First-principles data

| Compound | Symmetry | System | Theory | Remark | Result | measured |
|---|---|---|---|---|---|---|
| CaCo2As2 | I4/mmm | (101) surface, 7.4 Å film | DFT (LDA) | - | calculated energy gap 0.00 eV | - |
| hafnium titanium silicide HfTiSi2 | Pmn2_1 | (100) surface, 5.5 Å thick layer | DFT-PBEsol | - | work function 4.01 eV | - |
| gallium aluminum nitride GaAlN2 | Cm | Ga_{Al}⁰ defect (site 1 of 3), 24-atom host supercell | DFT-PBE | - | calculated gap between the highest occupied and lowest unoccupied levels 2.921 eV | - |
| wurtzite aluminum nitride | - | - | r²SCAN+D3(BJ) | doubtful: it includes the strain energy of another functional's geometry | formation energy -1.73 eV atom⁻¹ | formation enthalpy = -318.4 kJ/mol (wurtzite, 300 K) |